At the HSE06 level, the (001) surface of Cu2Al2Te3Se [C2] (ending in Cu over Te, from the bulk band edges) shows an ionization potential (IP) of 5.39 eV.
According to r2SCAN+rVV10, a (001) slab of stannite SnCdCu2Te4 (terminated by a half-occupied layer of Cu over 2 Te) has an outward relaxation of surface Cu atoms relative to the slab center of -1.30 Å.
According to r2SCAN with HSE06 band edges, a Dy interstitial (Dy_i) in B-type Dy2O3 (remark: further charges may be stable) has an emission FWHM at 300 K for hole capture in charge state +2 of 0.49 eV.
According to r²SCAN, the random-alloy phase of Cu2HgGe0.4Sn0.6S4 [I-42m, #121] has an average volume per atom of 20.7 A^3/atom.